{"formula": "Y₂Rh₂Au(101) surface", "sg": "P4/mbm", "case": "10.1-Å-thick slab", "xc": "DFT-r2SCAN", "density of states within about 0.2 eV of the Fermi level [states/eV per atom]": 0.483}
{"formula": "ScZr₇(010) surface", "sg": "Immm", "case": "9.8-Å-thick slab", "xc": "DFT-r2SCAN", "density of states within about 0.2 eV of the Fermi level [states/eV per atom]": 1.142}
{"formula": "MgYAu₄Zn₂(112̄0) surface", "sg": "R3̄m", "case": "11.2-Å-thick slab", "xc": "DFT-PBEsol", "remark": "doubtful", "density of states within about 0.2 eV of the Fermi level [states/eV per atom]": 0.484}
{"formula": "YSc₂Ni₃(110) surface", "sg": "P4/mmm", "case": "6.8-Å-thick slab", "xc": "DFT (LDA)", "remark": "doubtful", "density of states within about 0.2 eV of the Fermi level [states/eV per atom]": 0.770}
{"formula": "Ta11Nb", "sg": "Cmmm", "case": "(010) surface, 20.9 Å film", "xc": "rev-vdW-DF2", "density of states within about 0.2 eV of the Fermi level [states/eV per atom]": 1.336}
{"formula": "Co₄InO₈(001) surface", "sg": "F4̄3m", "case": "12.2-Å-thick slab", "xc": "BEEF-vdW", "density of states within about 0.2 eV of the Fermi level [states/eV per atom]": 0.701, "spin polarisation near the Fermi level [%]": -64.60, "largest spin moment on one atom [μB]": 0.373}
{"formula": "Ti₃V", "sg": "Cmcm", "xc": "DFT-r2SCAN", "density of states within about 0.2 eV of the Fermi level [states/eV per atom]": 1.104}
{"formula": "Ta₄WRu", "case": "(110)-oriented film, t ≈ 9 Å, outermost Ru atoms replaced with Fe", "xc": "DFT-r2SCAN", "density of states within about 0.2 eV of the Fermi level [states/eV per atom]": 0.706}
{"formula": "TiIrCuAl(110) surface", "sg": "F4̄3m", "case": "6.4-Å-thick slab", "xc": "HISS+SOC", "density of states within about 0.2 eV of the Fermi level [states/eV per atom]": 0.374}
{"formula": "SrPdAs(112̄0) surface", "sg": "P6₃/mmc", "case": "8.5-Å-thick slab", "xc": "DFT-r2SCAN", "density of states within about 0.2 eV of the Fermi level [states/eV per atom]": 0.776}
{"formula": "WAg", "sg": "Cmme", "case": "(001) surface, 9.3 Å film", "xc": "r2SCAN+D3(BJ)-ATM", "density of states within about 0.2 eV of the Fermi level [states/eV per atom]": 0.566}
{"formula": "Ni5SiSe2", "sg": "I4/mmm", "case": "sheet, 3 layers", "xc": "r2SCAN+D3(BJ)", "density of states within about 0.2 eV of the Fermi level [states/eV per atom]": 0.542}